Simulation summary

formula; case; functional; remark; electrons donated by the defect to the electrode (Bader); Bader charge of the O atom [e]
TiN(001)/m-HfO2(010)/TiN(001) stack with an interstitial O; separation of 2.1 Å from the electrode's top atomic plane facing interface 2, areal concentration 9.4×10¹³ cm⁻²; HSE06; "one site in one model; the defect moves or rebonds away from this site; includes another atom's leaving its site"; -0.04; -1.40